Computed values

Crystal & Case & Theory & Remark & Activation energy relative to the separately adsorbed reactants [eV] \\
\hline
the reaction CH3CH2C(O)CHCCCH* + O* → CH2CH2C(O)CHCCCH* + OH* on Ir(100) & - & optB88-vdW//rev-vdW-DF2 & the same calculation in rev-vdW-DF2 missed its lab check; a lower path, on which other bonds change too, may exist & 1.43 \\
reaction MoF5* + Zn* → MoF4* + ZnF* on Mo(110) precovered with 14.3 Zn per nm² & in-plane cell area 1.12 nm² & optB88-vdW//rev-vdW-DF2 & the same calculation in rev-vdW-DF2 missed its lab check on clean surfaces' barriers; the saddle has no imaginary mode on a rigid slab; the barrier may be too low, as DFT didn't follow the whole path; a lower minimum lies just before the saddle; DFT didn't follow the whole path; the top lies below the separated reactants or products & -0.06 \\
*CH3C(O)CHC(CH2)O + *O → *CH2C(O)CHC(CH2)O + *OH on Rh(100) & - & rev-vdW-DF2 & this method missed its lab check; a lower path, on which other bonds change too, may exist & 0.89 \\
Langmuir–Hinshelwood step Al(CH3)2* + NiCl2* → Al(CH3)2Cl* + NiCl* on Ni(111) & - & optB88-vdW//rev-vdW-DF2 & the same calculation in rev-vdW-DF2 missed its lab check; only an estimate, as no saddle converged & 0.34 \\